PET-OMat-S (machine-learned potential) predicts that HfTiVN3 in P3m1 has a B_0 of 238 GPa.
vdW-DF gives LaAgLi in P-6m2 a B_0 of 37 GPa.
MACE-MPA-0 (machine-learned potential) predicts that CuZn3O4 in Cm has a Voigt–Reuss–Hill shear modulus of 30.48 GPa, a Hill Young's modulus E_H of 84.49 GPa, a ν_H of 0.386, a polycrystalline longitudinal sound velocity of 5.484 km/s, a shear sound speed (polycrystalline) of 2.364 km/s and a θ_D from elastic constants of 344.3 K.
r2SCAN meta-GGA gives HfGeO4 in Cmmm a reciprocal of the direction-averaged inverse hole effective mass of 1.718 mₑ.
DFT-LDA predicts that iron(II) sulfide in P63/mmc (remark: doubtful: it includes the strain energy of another functional's geometry) has an E_form of -0.52 eV atom⁻¹. When FeS (pyrrhotite) is measured, the formation enthalpy is -100.96 kJ/mol (298.15 K).
GGA-PBEsol gives Sc2AlInN4 in C2 (remark: doubtful) a conduction-band effective mass of 0.48 mₑ.
GGA-PBE predicts that Sc2InN3 in P4/mmm (ε_[001] = +1.5%, uniaxial) has a calculated E_g (direct) of 0.362 eV.
GGA-PBE gives Hg2SeTe in P-4m2 a frequency of the lowest Γ-point optical mode (negative values denote imaginary frequencies) of 14.85 cm-1.
r2SCAN meta-GGA gives ZrPtS4 in P2/m (+0.75% biaxial strain in the (100) plane) a conduction-band effective mass of 0.46 mₑ.
HSE06 hybrid DFT gives a free-standing 2D crystal of TiPbPBr (remark: doubtful: this k-mesh is coarse for a metal) a workfunction of 3.93 eV.
SevenNet-l3i5 (machine-learned potential) gives Ni2In-type MnNiGe ((0001) plane strained biaxially by -3%, remaining dimensions unchanged) a strain-induced change in total energy of 34.06 meV/atom and a mean in-plane stress σ_∥ (positive = tensile) of -16.43 GPa.
PET-OMat-S (machine-learned potential) predicts that Na4H3F in Pm-3m (ε_[110] = -1%, uniaxial) has a strain-induced change in total energy of 0.227 meV/atom and a uniaxial stress (+ tensile, − compressive) of -0.540 GPa.
DFT-LDA gives V2NbMoO8 in Cmmm a total magnetic moment per atom of 0.26 μB/atom.
PET-OMAD-S (machine-learned potential) gives Mg3CdF8 in Cmmm (+1.5% uniaxial strain along [100]) a volume of 12.1 Å3/atom.
WC gives cesium cobalt trichloride in R-3m (remark: not the ground state) a maximum site-projected spin moment of 2.419 μB. Experiment gives CsCoCl3 (phase not stated) an ordered moment of 2.3 μB (single crystal, for Co, 4.2 K, neutron diffraction).
DFT-LDA predicts that ReSSe in R3m (remark: doubtful: it includes the strain energy of another functional's geometry) has an E_form of -0.30 eV atom⁻¹.